When a free-standing 2D crystal of InSbSSe2 (P3m1, no. 156) (2-layer) is calculated with revTPSS, the calculated band gap is 0.38 eV. We ran evGW@r2SCAN on Ba4Sr3MgSi4 (Pm) and found that its calculated band gap is 0.31 eV. When the (10-10) face of YRh2Sn (P63/mmc, no. 194) (slab thickness = 3.8 Å) is calculated with r2SCAN+D3(BJ), the calculated band gap is 0.00 eV. When ordered PtS1.5Se0.5 (C2/m, no. 12) is calculated with HSE06+D3, the calculated band gap is 1.54 eV. We ran r2SCAN meta-GGA on the (11-20) face of La2Ni3Ge (P-6m2, no. 187) (slab thickness = 6.1 Å) and found that its calculated band gap is 0.00 eV. We ran HSE06 hybrid DFT on Zn4S3Te (I-42m) and found that its calculated band gap is 2.65 eV. When the (0 1 0) face of Hf2Mo3Si4 (P21/c, no. 14) (slab thickness = 10.0 Å) is calculated with HSEsol, the calculated band gap is 0.00 eV. When a (100) thin film of InP (t ≈ 14 Å, outermost P atoms replaced with N) is calculated with HSE06 hybrid DFT, the calculated band gap is 0.80 eV. We ran HISS on the (10-10) face of InSbTe2 (R-3m, no. 166) (slab thickness = 7.7 Å) and found that its calculated band gap is 0.64 eV. When Ti2Pd3 (Cmcm) is calculated with vdW-DF3-opt1, the calculated band gap is 0.00 eV. When Ca4Bi4O8IBr3 (Cm, no. 8) is calculated with r2SCAN50, the calculated band gap is 6.78 eV. When the (1 1 0) face of Zr2TaRh (P4/mmm, no. 123) (slab thickness = 9.3 Å) is calculated with HSE06 hybrid DFT, the calculated band gap is 0.00 eV. When Ca2Ag3AuGe2S4Se4 (P2, no. 3) is calculated with PBEsol+D3, the calculated band gap is 0.63 eV. We ran HISS on the (1 0 1) face of VW2Cr3 (P4/mmm, no. 123) (slab thickness = 11.2 Å) and found that its calculated band gap is 0.00 eV. When the (0 1 0) face of ordered Sc0.75Ga0.25N (C2/m, no. 12) (slab thickness = 7.8 Å) is calculated with GGA-PBEsol, the calculated band gap is 0.62 eV. We ran HSE06 hybrid DFT on K3ReH6 (Fm-3m, no. 225) and found that its calculated band gap is 0.00 eV. When Au3Ag3In2 (P3m1) is calculated with HSE06 hybrid DFT, the calculated band gap is 0.00 eV. When a (110) thin film of Al2Se3 (slab thickness of about 7 Å) is calculated with r2SCAN meta-GGA, the calculated band gap is 2.90 eV. When ordered Ag2Te0.5Se2.5 (I4/m, no. 87) is calculated with WC, the calculated band gap is 0.00 eV. We ran HISS on the (0 1 0) face of TaNb2Mo3 (Cmm2, no. 35) (slab thickness = 11.4 Å) and found that its calculated band gap is 0.00 eV. We ran DFT-LDA on Zr2N2O (C2/m, no. 12) and found that its calculated band gap is 1.77 eV. When the (0 0 1) face of pyroxene-type BiGaO3 (slab thickness = 5.0 Å) is calculated with HISS, the calculated band gap is 4.26 eV. When SrMgAl3Si (P3m1, no. 156) is calculated with GGA-PBEsol, the calculated band gap is 0.00 eV. When the (11-20) surface of CaHgI2 (R-3m) (15.4 Å film) is calculated with r2SCAN meta-GGA, the calculated band gap is 3.44 eV. We ran N12-SX on Ba2SbSnP (P21/m) and found that its calculated band gap is 0.40 eV. When the (100) surface of FePt2Ni (I-4m2) (5.6 Å film) is calculated with HSE06 hybrid DFT, the calculated band gap is 0.00 eV. We ran WC on the (1 1 0) face of MnRu5Ga4 (P4/mmm, no. 123) (slab thickness = 8.4 Å) and found that its calculated band gap is 0.00 eV. We ran HSE06 hybrid DFT on the (110) surface of La4As2TeS (Imma) (12.2 Å film) and found that its calculated band gap is 0.00 eV. When the (1 1 0) face of Ti4TaAl5 (P4/mmm, no. 123) (slab thickness = 4.0 Å) is calculated with HISS, the calculated band gap is 0.00 eV. When MnNiAl2 (P4/mmm) is calculated with rVV10, the calculated band gap is 0.00 eV. When B4PAsSb2 (R3m) is calculated with M08-HX, the calculated band gap is 3.04 eV. We ran r2SCAN meta-GGA on a (010) thin film of Ba3Cu2O5 (about 8 Å thick, orientation given in the ordered crystal's axes, with calcium in place of the outermost barium) and found that its calculated band gap is 0.17 eV.